Simulation summary

At the SevenNet-0 (machine-learned potential) level, scheelite-type ScVO4 (I41/a) shows a lowest optical phonon at the zone centre (negative if imaginary) of 134.4 cm⁻¹.
According to PBEsol, ZnAl2O4 spinel (Fd-3m) (-0.75% uniaxial strain along [110]) has a lowest optical phonon at the zone centre (negative if imaginary) of 186.9 cm⁻¹.
At the SevenNet-0 (machine-learned potential) level, tetragonal AuPt5 (No. 123) (+2.4% biaxial strain in (001), no Poisson relaxation) shows a lowest optical phonon at the zone centre (negative if imaginary) of 30.75 cm⁻¹.
According to r2SCAN, rhombohedral Zn3BeS4 (No. 160) has a lowest optical phonon at the zone centre (negative if imaginary) of 60.87 cm⁻¹, a mean electronic relative permittivity of 5.298, a long-wavelength refractive index (mean over directions) of 2.302 and a birefringence (extraordinary less ordinary index) of 0.016.
At the PBEsol level, monoclinic BiLuLi2Te4 (No. 10) shows a lowest optical phonon at the zone centre (negative if imaginary) of 29.60 cm⁻¹, a mean electronic relative permittivity of 12.26 and a long-wavelength refractive index (mean over directions) of 3.501.
According to PBEsol, KAgCaSeS (P-1) has a lowest optical phonon at the zone centre (negative if imaginary) of 39.17 cm⁻¹, a mean electronic relative permittivity of 4.437 and a long-wavelength refractive index (mean over directions) of 2.106.
At the PET-OMAD-S (machine-learned potential) level, cubic AgPtMo6 (No. 200) shows a lowest optical phonon at the zone centre (negative if imaginary) of 88.18 cm⁻¹.
At the PET-MAD-S 1.6 (machine-learned potential) level, rhombohedral Sb4GaPAs4 (No. 160) (in the In4GaPAs4 lattice) shows a lowest optical phonon at the zone centre (negative if imaginary) of -61.31 cm⁻¹.
At the PBEsol level, orthorhombic AuLaSrSTe2 (No. 63) (+0.8% equibiaxial strain in (001)) shows a lowest optical phonon at the zone centre (negative if imaginary) of 25.33 cm⁻¹.
According to PET-OMAD-S (machine-learned potential), tetragonal SnCd4S5 (No. 139) (at a pressure of 2 GPa) has a lowest optical phonon at the zone centre (negative if imaginary) of 39.51 cm⁻¹.
According to PET-MAD-S 1.6 (machine-learned potential), orthorhombic PdLa (No. 63) has a lowest optical phonon at the zone centre (negative if imaginary) of 56.18 cm⁻¹.
According to rVV10, rhombohedral Si3H12GaN (No. 160) (remark: doubtful: two programs disagree under rVV10) has a lowest optical phonon at the zone centre (negative if imaginary) of -102.1 cm⁻¹.